Computed values

crystal & method & remark & activation barrier from the adsorbed reactant [eV] \\
\hline
the reaction SiCl2CH3* → CH3* + SiCl2* on Si-terminated MnP-type RhSi(011) (axes b < a < c) & rev-vdW-DF2 & this method missed its lab check & 0.90 \\